DFT results

crystal  space group  case  method  remark  result
ordered MoTe<sub>0.25</sub>S<sub>1.75</sub>  R3m, No. 160  -  SG4  doubtful: it includes the strain energy of another functional's geometry  E<sub>mix</sub> (ref. MoS<sub>2</sub> and MoTe<sub>2</sub>, both R3m) 6.462 meV per atom
Pb<sub>3</sub>SnO<sub>6</sub>  R-3, No. 148  (11-20) facet, film 5.9 angstroms in thickness  HSE06  -  mean NN distance 2.066 Å; height difference between the highest and lowest nuclei in the film 5.122 Å; separation of the closest pair of atoms 1.958 Å
ordered In<sub>0.25</sub>Al<sub>0.125</sub>Ga<sub>0.625</sub>P<sub>0.75</sub>Sb<sub>0.25</sub>  Pm, No. 6  -  PET-OMAD-S (machine-learned potential)  -  polycrystalline longitudinal sound velocity 4.869 km/s; transverse elastic wave velocity in the polycrystal 2.665 km/s; elastic Debye temperature θ<sub>D</sub> 309.0 K
ordered Hf<sub>0.25</sub>Ti<sub>0.75</sub>Si  Pmc2<sub>1</sub>, No. 26  neutral Hf vacancy defect, 32-atom supercell, referenced to the pure elements  HSE06  doubtful: it includes the strain energy of another functional's geometry  energy of formation 3.7 eV